According to r2SCAN+rVV10, the reaction La-O + CH3OH → La-OCH3 + H-O of one molecule with one La-O bond in a-LaAlO₃ (at one 2.79 Å bond picked for a low transition state, with the attacked La bonded to 6 O, and the leaving O to 4 La at angles of 87°, 127° and 130° to the bond, in the product) (remark: a learned potential made the glass; other bonds change too; the molecule falls apart with no barrier; the attacked bond doesn't fully break) has a r(La_attacked–O_leaving) of 3.09 Å, an internuclear distance r between the attacked lanthanum and the oxygen of the attacking molecule of 2.65 Å, a separation of the migrating hydrogen from the molecule-derived oxygen of 1.71 Å and a distance between the leaving-group oxygen and the transferring hydrogen of 0.98 Å. At the r2SCAN+rVV10 level, the reaction La-O + NH3 → La-NH2 + H-O of one molecule with one La-O bond in a-La₂Hf₂O₇ (representative site with a 2.55 Å La–O bond, target La bound to 8 O, leaving O bound to 1 Hf and 3 La inclined at 101°, 111° and 115° to the bond, post-reaction) (remark: a learned potential made the glass; other bonds change too; the attacked bond doesn't fully break) shows a r(La_attacked–O_leaving) of 2.66 Å, an internuclear distance r between the attacked lanthanum and the nitrogen of the attacking molecule of 2.90 Å, a separation of the migrating hydrogen from the molecule-derived nitrogen of 3.86 Å and a distance between the leaving-group oxygen and the transferring hydrogen of 0.97 Å.